First-principles data

* Au₂Cu in P4/nmm: GGA-PBEsol volume 15.1 A^3/atom
* LiSrRhF₆ in P312: r²SCAN+SOC heat of formation -2.94 eV per atom
* Co₂PtNiAlSi in I2₁2₁2₁, -1.5% equibiaxial strain in (100), other strain components zero: r²SCAN (remark: without LO-TO splitting) highest-frequency Γ mode without LO–TO splitting 454 1/cm
* CdZn₂Te₃ in Cc, under biaxial strain of -1.5% in the (001) plane: DD-RSH-CAM calculated minimum vertical band gap 2.305 eV
* BiSb₃Se₆ in Pm: rVV10 (remark: without LO-TO splitting) highest-frequency Γ mode without LO–TO splitting 187 1/cm
* Ge2SnS4 in C2/m: GGA-PBEsol average distance between S and its 4 nearest neighbours 2.628 Å
* TiRu₂Sn in Fm-3m, in the ZrRu₂Sn lattice: GGA-PBEsol frequency of the lowest Γ-point optical mode (negative values denote imaginary frequencies) 167.8 1/cm
* Ca₄Mg₂Sb₃As in Cm: GGA-PBEsol (remark: doubtful) relative permittivity εr (electronic contribution, averaged over directions) 10.53, n∞ (orientational average) 3.245